[CCSD(T)//PBE0-D3(BJ)] gas-phase reaction CH3NHCHCH2 → CH3NH2 + C2H2 (remark: not checked against measurements): ΔHr(T = 298 K) = 150.3 kJ/mol
[ωB97M-V//PBE0-D3(BJ)] gas-phase reaction Mg(iPr-amd)2 + H2O → Mg(OH)(iPr-amd) + HiPr-amd, iPr-amd: N,N'-diisopropylacetamidinato (remark: not checked against measurements): 298 K reaction enthalpy = 57.0 kJ/mol, reaction Gibbs free energy at 298 K and 1 bar = 37 kJ/mol, reaction Gibbs free energy at 500 K and 1 bar = 22 kJ/mol, reaction Gibbs free energy at 700 K and 1 bar = 5 kJ/mol
[PW6B95-D3(BJ)//ωB97X-D3(BJ)] gas-phase proton-transfer reaction Ni(CH2CHCH2)2 + HCOOH → Ni(CH2CHCH2)(HCOO) + CH3CHCH2 (remark: the same calculation in ωB97M-V missed its lab check on transition metals' reaction enthalpies): ΔHr(T = 298 K) = -42.2 kJ/mol
[r2SCAN-D4//PBE0-D3(BJ)] gas-phase reaction cyclo[C(CH3)(SiI3)CHCHCHCH] → cyclo[C(CH3)(SiI2)CHCHCHCH] + I (remark: not checked against measurements): ΔHr(T = 298 K) = 269.2 kJ/mol
[PW6B95-D3(BJ)//ωB97X-D3(BJ)] oxidative addition reaction CuCl + N2H4 → Cu(NH2)2Cl in the gas phase (remark: the same calculation in ωB97M-V missed its lab check on transition metals' reaction enthalpies; spin-contaminated): ΔHr(T = 298 K) = -18.4 kJ/mol
[r2SCAN-D4//PBE0-D3(BJ)] gas-phase reaction Al(CH3CH(CH2)CH3)2(CH3O) → Al(CH3CH(CH2)CH3)(CH3O) + CH3CH(CH2)CH3 (remark: not checked against measurements): ΔHr(T = 298 K) = 297.0 kJ/mol
[ωB97M-V//PBE0-D3(BJ)] gas-phase reaction InMe2(NHtBu) → InMe2(NH2) + Me2C=CH2 (remark: not checked against measurements): 298 K reaction enthalpy = 61.7 kJ/mol, reaction Gibbs free energy at 298 K and 1 bar = 5 kJ/mol, reaction Gibbs free energy at 500 K and 1 bar = -35 kJ/mol, reaction Gibbs free energy at 700 K and 1 bar = -75 kJ/mol
[ωB97M-V//ωB97X-D3(BJ) (ωB97X-V for some structures)] gas-phase silylation Ru(Me-amd)2(CO)2 + Si2H6 → Ru(Me-amd)(SiH3)(CO)2 + SiH3N(C(CH3)(NCH3))(CH3), Me-amd: N,N'-dimethylacetamidinate (remark: not checked against measurements): ΔHr(T = 298 K) = -47.9 kJ/mol, Gibbs free energy of reaction at 100 °C and 1 bar = -56.3 kJ/mol, Gibbs free energy of reaction at 200 °C and 1 bar = -59.1 kJ/mol, Gibbs free energy of reaction at 300 °C and 1 bar = -62.0 kJ/mol, Gibbs free energy of reaction at 400 °C and 1 bar = -64.9 kJ/mol